First-principles data

PBEsol ΔSCF on r2SCAN+rVV10 geometries predicts that a C atom (in a molecule with no bond to the surface; bonded to 2 C and N) of intact adsorbed aniline on low-cristobalite SiO2 (101) facet terminated by single silanols at 4.9/nm² (surface coverage 0.61 nm⁻²) (remark: its lab check passed, but had no case like this) has a BE(C 1s) relative to E_vac of the surface prior to adsorption (single-line experimental calibration) of 291.57 eV.